We ran HSE06+D3 on Cu2HgSiTe2Se2 [C2] and found that its computed least direct gap is 0.98 eV, its computed band gap with spin-orbit coupling is 0.87 eV, its density is 6.61 g/cm³ and its energy above competing phases is 21 meV/atom.

We ran HSE06 on the silver zinc gallium telluride AgZnGaTe3 [Cm] and found that its computed least direct gap is 0.98 eV and its computed band gap with spin-orbit coupling is 0.83 eV.